Computed values

BaCuAlSi₂(100) [I-4m2], 8.7 Å thick by HSE06 hybrid DFT (remark: doubtful: it includes the strain energy of another functional's geometry) => surface energy per unit area 0.85 J/m2
BaNiAuP [P4/nmm], (100) surface, 5.8 Å film by HISS (remark: doubtful: it includes the strain energy of another functional's geometry) => surface energy per unit area 0.79 J/m2